Simulation summary

Calculations on a Ga atom (bonded to 5 O and 1 H; to 6 O without the defect; 1.99 Å from the defect) at an O vacancy holding one H (charge +1; as H on metal; the missing O was bonded to 3 Ga; nearest metals Ga at 1.8 Å, Ga at 2.0 Å, Ga at 2.1 Å, Ga at 2.8 Å and Ga at 3.4 Å) in In-Ga-Zn oxide (amorphous, 1:4:1 metal atomic ratio) with DFT-r2SCAN (remark: such values missed their lab check; a learned potential made the glass) yield a ⁷¹Ga QCC (C_Q) of 16.3 MHz and a quadrupole asymmetry parameter η of 0.78.
Calculations on the N_O defect in amorphous InGaZnO4 with a low mass density of 4.75 g cm⁻³ (charge -1, as a nitride ion, with N bonded to Ga at 1.84 Å, Zn at 1.85 Å, Ga at 1.86 Å) with DFT-r2SCAN (remark: a learned potential made the glass; in a larger cell the conduction band may take its electrons) yield a highest harmonic wavenumber of the defect with the host atoms frozen of 751 1/cm and a net Bader charge of that nitrogen atom of -1.61 e.